At the HSE06 on r2SCAN+rVV10 geometries level, Ga-doped wurtzite Al₀.₇₅Sc₀.₂₅N with Ga on 8.33% of cation sites (-1% biaxially strained (0001) film, disorder represented by a single Al₃₂Sc₁₂Ga₄N₄₈ SQS, concerted polarization flip through the flat-layered hexagonal structure) (remark: not checked against measurements) shows a polarisation switching barrier of 379.7 meV per formula unit. According to HSE06 on r2SCAN+rVV10 geometries, Y/Nb co-substituted Pca2₁ HfO₂ (Y on 12.5% of cation sites, Nb on 12.5% of cation sites) (0 GPa, one Hf₂₄Y₄Nb₄O₆₄ quasirandom supercell, spatially uniform +P to −P switching, tetragonal pathway) (remark: not checked against measurements) has a polarisation switching barrier of 43.6 meV per formula unit. At the r2SCAN+rVV10 level, Al-doped polar orthorhombic Hf₀.₅Zr₀.₅O₂ (Pca2₁) with Al on 6.25% of cation sites and charge-compensating vacancies on 1.56% of O sites (film orientation (001), -1% biaxial strain, single quasi-random Hf₁₅Zr₁₅Al₂O₆₃ supercell, lowest unconstrained path located for switching 32 formula units) (remark: not checked against measurements) shows a polarisation switching barrier of 30.6 meV per formula unit. According to r2SCAN meta-GGA, the polar Pca2₁ phase of ZrO₂ doped with N on 3.12% of anion sites and compensated by vacancies on 1.56% of O sites (zero stress, Zr₃₂O₆₁N₂ supercell, homogeneous switching with the polar and spacer layers exchanging roles) (remark: not checked against measurements) has a polarisation switching barrier of 47.5 meV per formula unit, an energy difference between the reversed and initial states at fixed dopant positions of 32.4 meV per formula unit and a P_s along c (ΔP/2) of 48.6 μC/cm². At the r2SCAN meta-GGA level, Y-doped polar orthorhombic Hf₀.₅Zr₀.₅O₂ (Pca2₁) with Y on 6.25% of cation sites and charge-compensating vacancies on 1.56% of O sites (uniform cation-plane-crossing switching path through Pbcm (oxygen crosses), (001) film, ε_biax = +1%, one quasirandom Hf₁₅Zr₁₅Y₂O₆₃ cell) (remark: not checked against measurements) shows a polarisation switching barrier of 165.0 meV per formula unit, an energy difference between the reversed and initial states at fixed dopant positions of 4.1 meV per formula unit and a P_s along c (ΔP/2) of 69.1 μC/cm². At the r2SCAN+rVV10 level, wurtzite-structure AlN containing 16.7 at.% calcium and 16.7 at.% silicon relative to total cations (zero stress, single Al₃₂Ca₈Si₈N₄₈ SQS, lowest-energy unconstrained switching path found, 48 f.u. reversed) (remark: not checked against measurements) shows a polarisation switching barrier of 65.2 meV per formula unit. At the DFT (PBEsol) level, Gd/Ta co-substituted Pca2₁ ZrO₂ (Gd on 3.12% of cation sites, Ta on 3.12% of cation sites) (zero stress, single Zr₃₀GdTaO₆₄ SQS, lowest-energy unconstrained switching path found, 32 f.u. reversed) (remark: not checked against measurements) shows a polarisation switching barrier of 32.4 meV per formula unit. According to HSE06 on r2SCAN+rVV10 geometries, Ga-doped wurtzite Al₀.₆₇Sc₀.₃₃N with Ga on 16.7% of cation sites (+1% biaxially strained (0001) film, disorder represented by a single Al₂₄Sc₁₆Ga₈N₄₈ SQS, concerted polarization flip through the flat-layered hexagonal structure) (remark: not checked against measurements) has a polarisation switching barrier of 208.4 meV per formula unit. According to DFT (PBEsol), polar o-ZrO₂ co-doped with cation-site Nb (12.5%) and anion-site N (6.25%) (unstressed, one Zr₂₈Nb₄O₆₀N₄ SQS, uniform polarization inversion, SA-type oxygen displacement across the cation planes, Pbcm structure on the path) (remark: not checked against measurements) has a polarisation switching barrier of 117.1 meV per formula unit, an energy difference between the reversed and initial states at fixed dopant positions of 5.3 meV per formula unit and a P_s along c (ΔP/2) of 65.6 μC/cm². According to DFT-LDA, La-doped wurtzite AlN with La on 16.7% of cation sites (+1% biaxially strained (0001) film, disorder represented by a single Al₄₀La₈N₄₈ SQS, concerted polarization flip through the flat-layered hexagonal structure) (remark: not checked against measurements) has a polarisation switching barrier of 384.4 meV per formula unit, an energy difference between the reversed and initial states at fixed dopant positions of 10.7 meV per formula unit and a P_s along c (ΔP/2) of 118.4 μC/cm². At the r2SCAN+rVV10 level, wurtzite AlN with Sc on 45.8% of the cation sites (stress-free, one quasi-random Al26Sc22N48 cell, lowest unconstrained path found for polarization reversal in 48 formula units) (remark: not checked against measurements; the saddle is unconfirmed) shows a polarisation switching barrier of 21.0 meV per formula unit. At the HSE06 on r2SCAN+rVV10 geometries level, polar orthorhombic (Pca21) ZrO2 with Y on 6.25% of the cation sites and compensating vacancies on 1.56% of the O sites ((111) film at +2% biaxial strain, one quasi-random Zr30Y2O63 cell, uniform polarization reversal through the tetragonal structure) (remark: not checked against measurements; the tetragonal structure is distorted) shows a polarisation switching barrier of 20.7 meV per formula unit.